Calculated properties

When LiCuAg2Cl4 (I-42m) is calculated with r²SCAN0 (remark: doubtful: it includes the strain energy of another functional's geometry), the ΔH_mix relative to LiAg3Cl4 (I-42m) and LiCu3Cl4 (I-42m) is 5.419 meV atom⁻¹.